## Zr3Nb3N4O6 (space group Amm2)
PBEsol+DMFT results
largest paramagnetic-state d-shell local moment at long times: 0.344 μ_B
largest instantaneous d-electron local moment: 1.502 μ_B
quasiparticle mass enhancement 1/Z: 1.236

## Ti3Pd3Si2Ge (space group P-6)
PBEsol+DMFT results
largest paramagnetic-state d-shell local moment at long times: 0.141 μ_B
largest instantaneous d-electron local moment: 1.641 μ_B
quasiparticle mass enhancement 1/Z: 1.175